Simulation summary

an adlayer of NH3 on Ir(211) (1.09 nm² cell) was studied in optB88-vdW//rev-vdW-DF2 (remark: at best metastable in rev-vdW-DF2), where its average E_ads at 9.1 adsorbates/nm², negative for exothermic adsorption equals -0.59 eV.
Within DD-PBE0 on r2SCAN+rVV10 cells, amorphous MgAl2O4 (remark: a learned potential made the glass) is found to have a calculated electronic gap with band tails included of 7.17 eV.
The reaction 2 Sb (top layer) → Sb2(g) + a dimer vacancy (desorption of a group V dimer) at the two atoms of one dimer (bare Sb and bare Sb) on clean Si(001)-2x1 with its in-plane lattice constant changed by −3.0% (cell cross-section 2.22 nm² parallel to the surface) was studied in rev-vdW-DF2//r2SCAN+rVV10 (remark: not checked against measurements; a structure isn't fully relaxed; its electronic state is in doubt), where its ΔE_rxn (separated products) equals 4.55 eV.
The reaction RuCpEt(CO)2 → C9H9O2Ru* + H* (by C-H scission; RuCpEt(CO)2 = dicarbonyl(cyclopentadienyl)(ethyl)ruthenium) at a full inhibitor layer of acetylacetone (enol) (bound by Hacac → C5H7O2* + ½ H2; 2.5 per nm²) on Ru (0001), bare (cell footprint 1.57 nm²) was studied in rev-vdW-DF2//r2SCAN+rVV10 (remark: not checked against measurements; the inhibitors move aside, over an unknown barrier), where its TS energy relative to separated reactants equals 0.66 eV, its reaction barrier from the adsorbed state equals 1.36 eV, its change in transition-state energy due to the inhibitor (inhibited − uninhibited, most favorable site on each) equals 3.19 eV and its reaction energy before product desorption, relative to the separated reactants equals 0.12 eV.
Within HSE06 (partly with r2SCAN force constants) + T-matrix and Boltzmann transport, the H(O) defect in cubic In2O3 (+1 charge state, 1 × 10²⁰ defects per cm³, at 300 K within the relaxation time approximation, excluding scattering by free carriers) (remark: the same calculation in r2SCAN missed its lab check on dopants that give free carriers; the defect's scattering is probably a little low; rough, as an atom is too loosely held to be harmonic) is found to have a frequency below which phonons contribute 50% of κL of 1.2 THz and a phonon MFP Λ at κ_cum/κL = 50% of 140 nm.
MoO2Cl2 adsorbed on a full inhibitor layer of tris(dimethylamino)(methyl)silane (bound by SiMe(NMe2)3 + H* → SiC5H15N2* + C2H7N; 1.4 per nm²), less one molecule per cell, on a-SiO2 with a surface OH coverage of 4.1 per nm² (cell footprint 1.45 nm²) was studied in transition-state theory on r2SCAN+rVV10 (remark: not checked against measurements; one patch of a glass that a learned potential made; the slab has a lower form; with estimated vibrations), where its Arrhenius activation energy for molecular desorption (400 °C) equals 0.90 eV, its log10 of the prefactor of molecular desorption in s⁻¹ at 400 °C equals 18.2, its log10(k_des/s⁻¹) for molecular desorption at 250 °C equals 9.5, its log10(k_des/s⁻¹) for molecular desorption at 400 °C equals 11.5 and its log10(k_des/s⁻¹) for molecular desorption at 550 °C equals 12.7.
An O atom (bonded to 2 In and 1 Ga; 2.68 Å from the defect) at interstitial H (charge -1; as H on metal; nearest metals Ga at 1.5 Å, Ga at 2.5 Å, In at 2.6 Å, In at 3.0 Å and In at 3.1 Å) in amorphous In-Ga-Zn-O (In:Ga:Zn = 2:2:1) was studied in DFT-r2SCAN (remark: such values missed their lab check; a learned potential made the glass; usually not the lowest form at this charge; includes a lasting rearrangement of the glass), where its nuclear quadrupole coupling constant C_Q of ¹⁷O equals 5.04 MHz and its electric field gradient asymmetry parameter equals 0.46.
An In atom (bonded to 6 O at 2.08 to 2.41 Å) in amorphous In-Ga-Zn-O (In:Ga:Zn = 2:1:3) (pristine, quenched model 1) was studied in LAK on r2SCAN geometries (remark: such values missed their lab check, which had only other elements; a learned potential made the glass), where its ¹¹⁵In C_Q equals -255 MHz.
A nearest-neighbor H(i)–F(O) pair in monoclinic HfO2 (charge 0, at a 3-fold site of O, C1 symmetry, local vibrational mode: the highest of 3) was studied in DFT-r2SCAN, where its harmonic frequency shift on replacing the defect's hydrogen with deuterium equals -406.1 cm⁻¹ and its harmonic H/D frequency ratio with the defect's H replaced by D equals 1.393.
a normal near-interface C-C bond in model 4 of the polar-face SiO2/4H-SiC stack (1.1 Å into the 4H-SiC from interface 1, the Si face, (0001), of 4H-SiC against SiO2, total charge +1, reaction: among the atoms of C-H-C, a step that breaks C-H and forms C-C and O-H) was studied in r2SCAN + harmonic transition-state theory (remark: one path at one site in one model; a more direct path may be much lower; only H's modes are counted; no tunnelling; not checked against measurements), where its forward kinetic isotope effect, kH/kD, at 125 °C equals 2.7 and its forward kinetic isotope effect, kH/kD, at 400 °C equals 2.0.
Ge cluster model Ge(GeH3)(OH)2-GeH3 undergoing Ge-Ge oxidation by ClO⁻ in water (3 more waters included explicitly, 1 mol dm⁻³ etchant, oxidation proceeds stepwise) was studied in r2SCAN-D4/SMD//B3LYP-D4 (remark: this method missed its lab check; ωB97M-V's barriers for Ge and SiGe are far above those from measured etch rates), where its effective activation Gibbs energy at 25 °C (maximum rise above the lowest preceding minimum, reactants included) equals 40.5 kJ/mol and its log10 of the pseudo-first-order Eyring rate constant per bond in s⁻¹ at 25 °C and 1 mol/L etchant equals 5.7.
An H atom (neighbours In at 1.78 Å (which has 4 O), In at 2.14 Å (5 O); nearest O at 2.61 and 2.83 Å) at an O vacancy holding two H (charge 0; as two H on metals; the missing O was bonded to 2 In and 2 Zn; nearest metals In at 1.9 Å, In at 2.2 Å, Zn at 2.3 Å, Zn at 2.3 Å and Ga at 3.4 Å) in underdense amorphous InGaZnO4 of density 5.24 g/cm³ was studied in HSE06 on r2SCAN geometries (remark: such values missed their lab check, which had only other elements; a learned potential made the glass), where its ²H quadrupole coupling constant C_Q equals 0.053 MHz and its electric field gradient asymmetry parameter equals 0.35.